Crystal & Symmetry & Case & Functional & Remark & Result \\
\hline
YMoGe & P4/nmm & on the lattice of YTaGe & r²SCAN & doubtful & frequency of the lowest Γ-point optical mode (negative values denote imaginary frequencies) 57.27 cm⁻¹ \\
MoRu4Co & R3 & +1.6% biaxial strain in the (0001) plane, other dimensions held & r²SCAN & without LO-TO splitting & highest-frequency Γ mode without LO–TO splitting 231 cm⁻¹ \\